DFT results

DFT (PBE) gives an isolated sheet of HfSTe a vacuum work function of 4.58 eV.
DFT (PBE) gives an isolated sheet of HfSnS2Se2 (+3% biaxial strain in its plane) a vacuum work function of 6.13 eV.
DFT-LDA gives an isolated sheet of PdTaNbSe6 (on the lattice of PdTaNbS6) a vacuum work function of 5.18 eV.
revPBE gives an isolated sheet of diindium tritelluride a vacuum work function of 5.01 eV.
HSEsol predicts that an isolated sheet of copper monoselenide (remark: doubtful: this k-mesh is coarse for a metal) has a vacuum work function of 6.17 eV.
PBE+SOC predicts that a sheet of MoReS4 (-0.5% uniaxial strain in its plane, at right angles to a shortest lattice vector) has a vacuum work function of 4.51 eV.
DFT (PBE) gives an isolated sheet of tantalum(IV) sulfide a vacuum work function of 6.02 eV.
PW91 predicts that an isolated sheet of chromium ditelluride (remark: not the ground state) has a vacuum work function of 5.18 eV.
DFT (PBE) predicts that an isolated sheet of ordered Hf0.5Zr0.5SeTe (+1.5% uniaxial strain along a shortest lattice vector) has a vacuum work function of 4.94 eV.
DFT-LDA predicts that an isolated sheet of niobium(IV) selenide (+0.75% biaxial strain in its plane) has a vacuum work function of 5.90 eV.
DFT (PBE) gives an isolated sheet of ordered VOCl0.5Br0.5 (+2.4% biaxial strain in its plane) (remark: doubtful) a vacuum work function of 5.18 eV.
rev-vdW-DF2 gives an isolated sheet of AgC12 (remark: doubtful) a vacuum work function of 4.43 eV.
rSCAN gives an isolated sheet of NiSBr a vacuum work function of 5.43 eV.
DFT (PBE) predicts that an isolated sheet of InAsS4 (+2% biaxial strain in its plane) has a vacuum work function of 6.27 eV.
DFT (PBEsol) gives a sheet of C (+0.8% biaxial strain in its plane) (remark: doubtful) a vacuum work function of 4.38 eV.
DFT-LDA gives an isolated sheet of TiSeTe a vacuum work function of 5.41 eV.
r2SCAN meta-GGA gives an isolated sheet of Ge2Sb2S5 (on the lattice of Ge2Al2S5) (remark: doubtful) a vacuum work function of 4.61 eV.
DFT (PBE) gives a sheet of YCI (+2% uniaxial strain along a shortest lattice vector) a vacuum work function of 4.39 eV.
DFT (PBEsol) gives a sheet of ZrSnS2Se2 (remark: doubtful) a vacuum work function of 6.25 eV.
PW91 predicts that an isolated sheet of titanium(IV) telluride has a vacuum work function of 4.89 eV.
DFT-LDA gives an isolated sheet of Zn2In2S5 (+2% biaxial strain in its plane) (remark: doubtful) a vacuum work function of 4.22 eV.
DFT (PBE) gives an isolated sheet of ZrSnSe4 a vacuum work function of 5.88 eV.
DFT (PBE) predicts that a sheet of VHfS2Se2 (+0.5% biaxial strain in its plane) has a vacuum work function of 5.62 eV.
rVV10 gives an isolated sheet of NbWS2Te2 (+0.5% biaxial strain in its plane) (remark: doubtful) a vacuum work function of 4.92 eV.